TiO2-B, uniaxial strain ∥ [010]: -0.5% | TM | energy relative to the unstrained cell: 0.329 meV/atom | uniaxial stress, positive in tension: -1.384 GPa
CaHgI2 in R-3m, +1.5% biaxial strain in the (11-20) plane | PET-OMat-S (machine-learned potential) | energy relative to the unstrained cell: 0.690 meV/atom | mean in-plane stress, positive in tension: 0.149 GPa
Ga2GeTe in I-42d, +2% biaxial strain in the (001) plane | DFT (PBEsol) | energy relative to the unstrained cell: 5.230 meV/atom | mean in-plane stress, positive in tension: 1.550 GPa
Al2Sc5N7 in R-3m, rhombohedral, (0001) in-plane biaxial strain of +1.5% | DFT (PBEsol) | energy relative to the unstrained cell: 7.449 meV/atom | mean in-plane stress, positive in tension: 7.507 GPa
Cd2MgSe3 in Cmc2_1, orthorhombic, (001) in-plane biaxial strain of +2% | r2SCAN meta-GGA | energy relative to the unstrained cell: 5.641 meV/atom | mean in-plane stress, positive in tension: 1.586 GPa
α-Li2O, +2.25% [001]/[110] shear strain | r2SCAN meta-GGA | energy relative to the unstrained cell: 0.801 meV/atom | shear stress: 1.430 GPa
ordered In0.8Al0.2Sb in I-4m2, tetragonal, +1.5% [110]/[001] shear strain | DFT (PBEsol) | energy relative to the unstrained cell: 0.632 meV/atom | shear stress: 0.409 GPa
ordered InP0.8Sb0.2 in Imm2, orthorhombic, biaxially strained by -3.6% in the (100) plane, cell otherwise fixed | r2SCAN meta-GGA | energy relative to the unstrained cell: 35.52 meV/atom | mean in-plane stress, positive in tension: -6.201 GPa